[HSE06, on the structure from r²SCAN+U, of the electrons alone, at long wavelengths] Fe3CrV4O16 [P2/m]: n (HSE06) = 2.170, birefringence Δn calculated with HSE06 = 0.060